DFT results

Q: What does DFT (LDA) give for an Ag-on-Ni substitution (next to 3 Al, 1 Cu, 3 Ni and 4 Ti) in Ti-Ni-Cu-Al compound Ti₂Ni₃CuAl₂ (space group P3m1) (sublattice concentration 1/12)?
A: The DOS near EF (about ±0.4 eV) is 0.613 states/eV per atom.

Q: What does DFT-PBEsol give for an Au-on-Pt substitution (9-fold site) in lanthanum platinum boride LaPt₃B (space group P4mm) (8.33% Au substitution)?
A: The DOS near EF (about ±0.4 eV) is 0.338 states/eV per atom.

Q: What does DFT-PBEsol give for a neutral Ga-on-Mg antisite in Ca-Mg-Ga compound Ca₂Mg₃Ga (space group R-3m) (24-atom host supercell)?
A: The DOS near EF (about ±0.4 eV) is 0.595 states/eV per atom.

Task: estimate the DFT-HSE06 result for HfMo11Ge4 (space group Cc) (far pair).
Answer: DOS near EF (about ±0.4 eV) 0.389 states/eV per atom